{"formula": "Al1 Ge1 O6 Sr2", "sg": "No. 225", "xc": "PBEsol", "magnetic moment per atom [μB/atom]": 0.0}
{"formula": "In2 O12 P2 S1 Tl2", "sg": "No. 19", "xc": "HSE06", "magnetic moment per atom [μB/atom]": 0.0}
{"formula": "Be2 Pd1 S3", "sg": "No. 131", "xc": "r²SCAN", "magnetic moment per atom [μB/atom]": 0.0}
{"formula": "Al1 La1 O3", "sg": "No. 140", "xc": "r²SCAN", "magnetic moment per atom [μB/atom]": 0.0}
{"formula": "NaBaAsTe3", "sg": "P-3", "xc": "r2SCAN+D3", "magnetic moment per atom [μB/atom]": 0.0}
{"formula": "As2 Bi13", "sg": "No. 12", "xc": "r2SCAN+rVV10", "magnetic moment per atom [μB/atom]": 0.0}
{"formula": "SiB4As3", "sg": "P-43m", "xc": "r²SCAN", "magnetic moment per atom [μB/atom]": 0.0}
{"formula": "Nb2 O4 V1", "sg": "No. 58", "xc": "r2SCAN+U", "magnetic moment per atom [μB/atom]": 0.0}